Computed values

Experiment gives PdTe2 (P-3m1) a density of 8.33 g/cm³ (Cd(OH)2 (C6) type, single crystal, pycnometry).
Q: What does PBEsol give for CdI2-type PdTe2?
A: The density ρ is 8.38 g/cm³ and the density of states at the Fermi energy is 0.48 per eV per atom.

Q: What does r²SCAN+rVV10 give for SrAgSn [P6_3/mmc]?
A: The density ρ is 6.19 g/cm³, the formation energy ΔEcp relative to the most competing phases is 73 meV/atom, the cohesive energy of the solid is 3.37 eV per atom and the density of states at the Fermi energy is 0.53 per eV per atom.

Task: estimate the r²SCAN+rVV10 result for Hg3Sb2O6 [P-31m].
Answer: density ρ 6.34 g/cm³ and cohesive energy of the solid 3.31 eV per atom

Task: estimate the r2SCAN result for Lu5YNiCu3 [P4mm].
Answer: density ρ 9.53 g/cm³, cohesive energy of the solid 4.44 eV per atom and density of states at the Fermi energy 0.737 per eV per atom

Q: What does PBEsol give for ThPaB4C2 [Pmm2]?
A: The density ρ is 9.55 g/cm³ and the density of states at the Fermi energy is 0.36 per eV per atom.

Task: estimate the PBEsol result for NaLiMoO4 [Imma].
Answer: density ρ 3.73 g/cm³

Q: What does r2SCAN give for CaGa3 [Pm-3m]?
A: The density ρ is 5.25 g/cm³, the formation energy ΔEcp relative to the most competing phases is 195 meV/atom, the cohesive energy of the solid is 2.94 eV per atom and the density of states at the Fermi energy is 0.36 per eV per atom.

Q: What does r2SCAN give for CaAgAs [P-62m]?
A: The density ρ is 5.78 g/cm³, the formation energy ΔEcp relative to the most competing phases is -43 meV/atom and the density of states at the Fermi energy is 0.00 per eV per atom.

Q: What does r2SCAN give for Ti4Cu2C2N [P-3m1]?
A: The density ρ is 5.72 g/cm³, the formation energy ΔEcp relative to the most competing phases is 118 meV/atom, the cohesive energy of the solid is 6.03 eV per atom and the density of states at the Fermi energy is 0.67 per eV per atom.

Q: What does r2SCAN give for La2Ni2In [Cmmm]?
A: The density ρ is 7.33 g/cm³, the formation energy ΔEcp relative to the most competing phases is -12 meV/atom, the cohesive energy of the solid is 4.37 eV per atom and the density of states at the Fermi energy is 0.65 per eV per atom.

Q: What does r²SCAN+rVV10 give for Sn3Te2Br2 [R-3m]?
A: The density ρ is 5.60 g/cm³, the formation energy ΔEcp relative to the most competing phases is 41 meV/atom and the cohesive energy of the solid is 3.10 eV per atom.

Experiment gives Ga2O3 (C2/m) a cohesive energy of 4.94 eV per atom (heats of formation). Experiment gives Ga2O3 (α, R-3c) a density of 6.4 g/cm³.
Q: What does r²SCAN+rVV10 give for Ga2O3 [R3m]?
A: The density ρ is 6.15 g/cm³, the formation energy ΔEcp relative to the most competing phases is 83 meV/atom and the cohesive energy of the solid is 4.99 eV per atom.